DFT results

| Compound | Space group | Theory | Theoretical energy band gap [eV] |
|---|---|---|---|
| KIrS<sub>2</sub> | R3m, #160 | DFT-r2SCAN | 1.49 |